DFT results

crystal & space group & method & remark & magnetic moment per atom [μB/atom] \\
\hline
Ca2TaMoO6 & P21/m & r2SCAN+U & - & 0.0 \\
monoclinic LaTaO4 & P21/c & r²SCAN & - & 0.0 \\
NaYP2O7 & P21 & r²SCAN & - & 0.0 \\
copper chromate & Cmcm & GGA-PBEsol & - & 0.2 \\
Ni3RhGa4 & R3 & r²SCAN & - & 0.0 \\
BiIn$_2$As & I-42d & GGA-PBEsol & - & 0.0 \\
Ca23CrSn4O32 & P2/m & r2SCANh & the magnetic order is undecided & 0.1 \\
Fe$_3$CuSr$_4$O$_{12}$ & P4/mmm & r2SCAN+U & - & 0.5 \\
Mo$_2$Nb$_5$Ta$_5$ & C2/m & r²SCAN & - & 0.0 \\
Al$_2$Fe$_3$Y & Cmmm & r²SCAN & - & 1.2 \\
CuSr & P6$_3$/mmc & vdW-DF-cx & - & 0.0 \\
SnHgTl$_2$Se$_4$ & I-42m & HSE & - & 0.0 \\